{"compound": "BaLa₂O₄", "space_group": "P6₃/mmc", "method": "r2SCAN", "density [g/cm3]": 6.39, "energy above the convex hull of competing phases [meV per atom]": 28, "atomisation energy per atom [eV/atom]": 6.44}
{"compound": "CoS2", "space_group": "C2/m", "method": "PBEsol", "density [g/cm3]": 4.90, "Fermi-level density of states [per eV per atom]": 0.48, "experiment": "CoS2 (Pa-3): density 4.8213 g/cm³ (300 K)"}
{"compound": "Be₁₁SiB₂C₄", "space_group": "Pmmn", "method": "r2SCAN+rVV10", "density [g/cm3]": 2.48, "energy above the convex hull of competing phases [meV per atom]": 44, "atomisation energy per atom [eV/atom]": 5.23}
{"compound": "CsAu₂Bi", "space_group": "P4/nmm", "method": "r2SCAN+rVV10", "density [g/cm3]": 8.95, "atomisation energy per atom [eV/atom]": 2.94}